SnGe₂C₃Si₂ (No. 1)
functional: r²SCAN
remark: doubtful: the gap is so narrow that the bands may be inverted
reciprocal of the direction-averaged inverse hole effective mass: 0.216 m_0

WMoTe₄ (No. 35), 2D sheet, 2-layer-thick film
functional: MS1
reciprocal of the direction-averaged inverse hole effective mass: 0.474 m_0